DFT results

When monoclinic Ag$_{2}$ZnGeSe$_{4}$ (C2, #5) is calculated with r2SCANh, the calculated band gap is 1.29 eV.

When the (010) surface of Ga2Al2AsSb3 (Cm) (6.4 Å film) is calculated with DFT-PBEsol, the calculated band gap is 0.00 eV.